crystal & space group & case & functional & 1D u$_{rms}$(Rh) at 298 K (r2SCAN) [Å] \\
\hline
calcium rhodium hydride CaRhH$_3$ & Pm$\bar{3}$m, cubic & element: Rh & r²SCAN, harmonic & 0.071 \\
RbRh2P2 & I4/mmm & element: Rh & r²SCAN, harmonic & 0.078 \\